Computed values

r2SCAN gives LuCuTe2 (space group P3m1) a ρ of 7.50 g/cm3, a decomposition energy (negative if stable) of 32 meV atom⁻¹ and a cohesive energy Ec of 4.16 eV per atom. r2SCAN predicts that NpIr2Si2 (space group P4/nmm) has a maximum local magnetic moment of 3.58 μB, a magnetisation μ0M of 0.00 T, a magnitude of the spin polarization at the Fermi level of 0.0 % and a magnetic energy difference ΔE = E_other − EFM (lowest-energy other order) of -19.5 meV per magnetic atom. r2SCAN+rVV10 predicts that La4O4Te3Br4 (space group P2) has a magnetic moment per atom of 0.00 μB/atom. r2SCAN predicts that Re5Os3Pd4 (space group R3m) (no spin) has a cell volume per atom of 14.5 Å³/atom. r2SCAN+U gives Lu2MnTcO6 (space group P21/c) a ρ of 8.56 g/cm3 and a decomposition energy (negative if stable) of 8 meV atom⁻¹. r2SCAN predicts that Li3La3Tl2In (space group P-62m) has a ρ of 6.42 g/cm3, a decomposition energy (negative if stable) of 20 meV atom⁻¹, a cohesive energy Ec of 2.98 eV per atom and a DOS at the Fermi level of 0.90 per eV per atom. r2SCAN+rVV10 gives K2FeF4 (space group I4/mmm) a cell volume per atom of 15.6 Å³/atom. r2SCAN predicts that AuI2 (space group C2/c) has a cell volume per atom of 42.4 Å³/atom.